Zr(NMe2)4 adsorbed on α-cristobalite SiO2(101) with 4.9 single silanols per nm², coverage 0.61 per nm², intact | RPBE-D3//r²SCAN+rVV10 (remark: the same calculation in r2SCAN+rVV10 missed its lab check; at best metastable, as a reacted form is lower in r2SCAN+rVV10) | binding energy to the surface (negative if bound) -1.16 eV